First-principles data

HfZrSi2O8 (Cm) by r2SCAN meta-GGA -> volume 12.1 Å³ per atom
MnNi5Al4 (P4/mmm) by DFT (PBEsol) -> net moment 0.42 μB per atom
Ta3Nb2W3 (Immm) by HISS -> calculated band gap 0.00 eV
HfV6P4 (P-6m2), with the lattice vectors of HfCr6P4 by MACE-MPA-0 (machine-learned potential) -> elastic constant C44 159.4 GPa, Poisson's ratio (Hill average) 0.341, longitudinal speed of sound in a polycrystal 8.107 km/s, transverse speed of sound in a polycrystal 3.983 km/s, elastic Debye temperature 575.2 K
CaZn2As2 (P4/nmm) by r2SCAN meta-GGA -> energy of formation -0.50 eV per atom
HfSi3Se8 (C2/m) by SevenNet-l3i5 (machine-learned potential) (remark: without LO-TO splitting) -> top optical phonon 364 cm⁻¹
RbIBr2 (R-3m), with the lattice vectors of KIBr2 by PBE0-1/3+SOC -> calculated smallest direct gap 4.308 eV
PtGe (P6_3/mmc) by HSE06 hybrid DFT (remark: doubtful) -> mean Fermi velocity 11.19 10⁵ m/s
GeTeF6 (R-3), pressurized to 15 GPa by mTASK -> hole mass (harmonic mean over directions) 0.603 m_e
TiPdNiAl (P-6m2), biaxially strained by -2% in the (10-10) plane by PET-OMat-S (machine-learned potential) -> energy relative to the unstrained cell 9.356 meV/atom, mean in-plane stress, positive in tension -5.144 GPa
Mn5Fe3 (Cmmm) by MEAM (force field) -> bulk modulus 148 GPa
Sc4SiSe3 (Cmmm) by MVS -> density of states within about 0.2 eV of the Fermi level 0.419 states/eV per atom